DFT results

[r2SCAN+rVV10] SiH2(NHtBu)2 adsorbed on bare Ge(100), with buckled dimers (p(2×2)), non-dissociative adsorption, θ = 0.39 nm⁻²: net Bader charge on the adsorbate = 0.09 e, vacuum level shift on adsorption = -0.69 eV
[transition-state theory on optB88-vdW//r2SCAN+rVV10] Si(100)-2×1:H, with a single H on every dimer atom, reaction Mo(MeCp)(CO)2(NO) → Mo(CO)2(NO)* + MeCp* (opening one of the surface's Si-Si bonds; Mo(MeCp)(CO)2(NO) = dicarbonyl(methylcyclopentadienyl)(nitrosyl)molybdenum), 1.18 nm² supercell, gas pressure 10 Pa (remark: r2SCAN+rVV10 missed its lab check on sticking probabilities; a lower path may exist; with estimated vibrations): log10 of the rate constant of the reaction from the adsorbed state in s⁻¹ (250 °C) = -14.0
[transition-state theory on rev-vdW-DF2//r2SCAN+rVV10 (no better than guessing on published processes)] bare W(110) surface versus an amorphous Si₃N₄ surface with 4.3 NH₂ per nm² and 4.3 NH per nm², initial uptake of HfCl4 after the inhibitor hexafluoroacetylacetone (enol) (100 Pa; a layer with a one-molecule gap in each cell wherever it stays), precursor pressure at the surface 10 Pa (remark: this method missed its lab check on sticking probabilities; first steps on ideal surfaces, not a film's selectivity; one patch of a glass that a learned potential made; the limits are for a further step that takes 1 s or no time; the slab has a lower form; this approach missed its lab check on selectivity; uptake on Si3N4 may be too high; uptake on W(110) may be too high): lower limit of log10 of the uptake rate on W(110) over that on Si3N4 (250 °C) = 0.0, upper limit of log10 of the uptake rate on W(110) over that on Si3N4 (250 °C) = 2.3
[transition-state theory on optB88-vdW//r2SCAN+rVV10 (no better than guessing on published processes)] clean Mo(110) vs. amorphous SiO₂ with 4.1 OH/nm², initial uptake of MoCl5 after the inhibitor butylphosphonic acid (100 Pa; a layer with a one-molecule gap in each cell wherever it stays), precursor pressure at the surface 10 Pa (remark: r2SCAN+rVV10 missed its lab check on sticking probabilities; first steps on ideal surfaces, not a film's selectivity; one patch of a glass that a learned potential made; the slab has a lower form; this approach missed its lab check on selectivity): log10 of the uptake rate on Mo(110) over that on SiO2 (250 °C) = 0.0
[DFT-PBEsol] interstitial O at the coincidence interface of B20 CoSi(001) with Ti(0001), one solute atom per 1.15 nm², matched at 6:15 surface cells, rotated by 0°, Ti strained by 3.4% and -0.5% (remark: the same calculation in r2SCAN missed its lab check; an idealized interface, with no sites tried inside the Ti; the partner has distorted; the interface was relaxed in a higher electronic state; the conductor would break within itself first): Rice-Wang change in the work of separation per solute atom (negative if embrittling) (solute on the Ti fracture surface) = -1.24 eV
[ωB97M-V//r2SCAN+rVV10] fluorinated wurtzite ZnO(10-10), with 11.9 F per nm², reaction ZnI* + F* + SiI4(g) → ZnI2* + SiFI3(g) at a top Zn atom (originally bonded to 4 F and 1 O), 1.34 nm² cell (remark: not checked against measurements; a state may be metastable; the surface is metastable, as it has a lower form): reaction energy of the ligand's uptake = -1.40 eV
[HSE06 on r2SCAN geometries] amorphous 1:3:2 indium-gallium-zinc oxide, Zn atom (bonded to 3 O; to 5 O without the defect; 2.42 Å from the defect) at interstitial H (charge -1; as H on metal; nearest metals Ga at 1.6 Å, Ga at 2.4 Å, Zn at 2.4 Å, Ga at 2.8 Å and Zn at 2.9 Å) (remark: such values missed their lab check; a learned potential made the glass; usually not the lowest form at this charge; includes a lasting rearrangement of the glass; the sign means little, as η is near 1): quadrupole coupling C_Q of ⁶⁷Zn = 44.7 MHz
[DFT-r2SCAN] amorphous In-Ga-Zn oxide (In:Ga:Zn = 1:1:4), In atom (bonded to 6 O; 3.32 Å from the defect) at interstitial H (charge -1; as a hydroxyl; nearest metals Ga at 2.5 Å, In at 2.5 Å, In at 2.6 Å, In at 2.7 Å and Zn at 2.8 Å) (remark: not checked against measurements; a learned potential made the glass; it may ionize in a larger cell; metals trap two of the electrons, and in HSE06 such forms are almost never as stable as charge +1; includes a lasting rearrangement of the glass; without the cell's charged background, about 0.2 eV higher per unit of positive charge; with the core hole its sign may differ): initial-state In 1s binding-energy shift (relative to its element's mean in the defect-free film) = 0.07 eV, initial-state In 1s binding-energy shift (relative to the same atom without the defect) = 0.05 eV
[r2SCAN+rVV10] wurtzite Al0.67Sc0.33N with In on 12.5% of the cation sites, stress-free, one quasi-random Al26Sc16In6N48 cell, lowest unconstrained path found for polarization reversal in 48 formula units: volume per cation site (at the transition state) = 24.30 Å³, c/a ratio (at the transition state) = 1.490, calculated band gap (at the transition state) = 2.92 eV
[r2SCAN+rVV10 on rev-vdW-DF2 geometries] clean TiO₂ anatase (101), ordered monolayer of the alcohol C18H38O (R-OH → RO* + H*, R = octadecyl, H* on a surface anion) (remark: this kind of calculation missed its lab check; at one density or more, protons moved, so the layer isn't quite the equation's product): packing density with the lowest energy per molecule (out of 2.58, 3.45 and 5.17) = 5.17 molecules/nm²
[r2SCAN+rVV10] wz-GaN with a cation-site Sb concentration of 25%, fully relaxed, single Ga₃₆Sb₁₂N₄₈ SQS, single domain (remark: not checked against measurements): piezoelectric constant e31 = 0.37 C/m², piezoelectric constant e15 = -0.33 C/m², piezoelectric constant e31,f of a clamped film = 0.48 C/m²
[r2SCAN-D4/SMD//B3LYP-D4] silicon nitride wet-etch step in which aqueous H₃O⁺ breaks the Si-N bond of the model cluster Si(NH₂)₂F-NHSiH₃ by acid hydrolysis, 1 further explicit water, etchant at 1 mol/L, an alternative to the lowest path found, associative path (remark: this method missed its lab check; with so few waters the separated reactants lie too high, so the etchant seems too reactive; ωB97M-V's Si-N barriers are far below those from measured etch rates): Gibbs energy barrier at 25 °C (largest rise from the reactants or any minimum reached first) = 71.4 kJ/mol
[transition-state theory on r2SCAN+rVV10] bare copper(111), reaction Ru(dmbd)(CO)3 → Ru(CO)3* + dmbd* (Ru(dmbd)(CO)3 = tricarbonyl(2,3-dimethylbutadiene)ruthenium) at a full inhibitor layer of pyridine (bound by pyridine → C5H4N* + ½ H2; 4.7 per nm²), 1.48 nm² supercell, gas pressure 10 Pa (remark: not checked against measurements; a surface atom is drawn up, over an unknown barrier; from a constrained structure, not a true saddle; with estimated vibrations): log10 of the prefactor of the reaction from the adsorbed state in s⁻¹ (250 °C) = 11.1, log10 of the rate constant of the reaction from the adsorbed state in s⁻¹ (250 °C) = -25.0
[DFT-HSE06] N on O's site in amorphous In-Zn oxide (In:Zn = 5:1), at an O site originally bonded to In at 2.09 Å, In at 2.10 Å, In at 2.16 Å (remark: a learned potential made the glass; not checked against measurements, and a related check on crystals missed; a single hole may be bound too weakly; one site in one model; may include the glass's own relaxation): transition level below conduction band (+1/0) = -0.36 eV, transition level below conduction band (0/-1) = 0.69 eV, transition level above valence band (+1/0) = 2.27 eV, transition level above valence band (0/-1) = 1.22 eV
[PBEsol + Boltzmann transport with electron-phonon scattering] Heusler Au₂ZrIn (remark: the same calculation in r2SCAN missed its lab check): phonon-limited resistivity at 295 K = 24.2 μΩ cm, electron mean free path at 295 K, as ρλ over the phonon-limited resistivity = 5.88 nm
[PBEsol ΔSCF on r2SCAN+rVV10 geometries] clean (110) surface of molybdenum, Cl atom (in Cl3Ti; bonded to Ti, and to 2 Mo of the surface; Cl-Ti 2.48 Å, Cl-surface Mo 2.61 Å) of the adsorbed product of the step TiCl4 → TiCl3* + Cl*, adsorbed at an areal density of 0.89/nm² (remark: not checked against measurements; the product may have lower forms): core-level Cl 2p3/2 binding-energy shift (relative to Cl bonded to Ti in gaseous TiCl4, after adding the adsorbate-free surface's work function) = -1.62 eV
[r2SCAN+rVV10//rev-vdW-DF2] SiH₃CH₃ on the Si-terminated C49-TiSi₂(021) surface (a < c < b) (remark: the same calculation in rev-vdW-DF2 missed its lab check on binding energies): harmonic free energy of adsorption at 10 Pa (200 °C) = 0.79 eV, harmonic free energy of adsorption at 10 Pa (300 °C) = 1.01 eV, harmonic free energy of adsorption at 10 Pa (400 °C) = 1.23 eV
[LAK] PtTe [R-3m], r2SCAN structure (remark: without dispersion, so weakly bound layers or chains may lie too far apart): mean Fermi velocity = 8.65 ×10⁵ m/s
[ωB97M-V//ωB97X-D3(BJ)] the gas-phase ion-pair formation e⁻ + Fe(C2Me2)(CO)3 → Fe(CO)3⁻ + MeC≡CMe⁺ + e⁻, C2Me2: 2-butyne (remark: not checked against measurements; the double hybrid and the other functionals disagree; a ground state's spin is unsure): thermochemical threshold energy at 0 K = 9.50 eV
[harmonic transition-state theory on optB88-vdW//rev-vdW-DF2] elementary step CH₂* + * → CH* + H* on RuAl(100) with Al termination (remark: the same calculation in rev-vdW-DF2 missed its lab check on barriers): log10 of the forward rate constant in s⁻¹ (200 °C) = -2.0, log10 of the forward rate constant in s⁻¹ (300 °C) = 0.7, log10 of the forward rate constant in s⁻¹ (400 °C) = 2.5, log10 of the backward rate constant in s⁻¹ (300 °C, per site at unit coverages) = 4.3
[DFT-PBEsol] monoclinic Ga₂O₃, Ge_{Ga}-V_{Ga} pair, ground-state configuration along the migration path (remark: not checked against measurements): lowest principal value of the elastic dipole (positive if it expands the crystal) (charge -2, Fermi level at the valence band top) = -12.0 eV, middle principal value of the elastic dipole (positive if it expands the crystal) (charge -2, Fermi level at the valence band top) = 3.3 eV, highest principal value of the elastic dipole (positive if it expands the crystal) (charge -2, Fermi level at the valence band top) = 7.3 eV
[DFT-r2SCAN] corundum (Al₂O₃), Fe_{Al}, M_tot = 3 μ_B at q = +2, M_tot = 2 μ_B at q = +1: mass-weighted displacement ΔQ between the charge states (+2/+1) = 0.82 amu^½ Å, largest displacement of an atom between the charge states (+2/+1) = 0.07 Å
[optB88-vdW//rev-vdW-DF2] an adlayer of CH3C on Si-terminated tetragonal WSi2(112), 1.24 nm² cell (remark: not checked against measurements; the surface itself rearranges): mean formation energy per adsorbate (5.6 per nm², against CH4(g) and H2(g)) = 1.60 eV, mean formation energy per adsorbate (6.4 per nm², against CH4(g) and H2(g)) = 1.65 eV, mean formation energy per adsorbate (8.0 per nm², against CH4(g) and H2(g)) = 1.80 eV, mean formation energy per adsorbate (8.8 per nm², against CH4(g) and H2(g)) = 1.98 eV
[r2SCAN on HSE06 geometries] zinc-blende SiGe, V_{Ge}, an ordered alloy, charge -1, spin 1/2, about Cs symmetry, nucleus: Si with 4 Ge at 2.40 to 2.43 Å, 7.52 Å from the atom with the most spin (remark: a lower, rearranged state exists; the state is in doubt; the ground state is unsure): net spin on the atom (in its Voronoi cell) = 0.035 electrons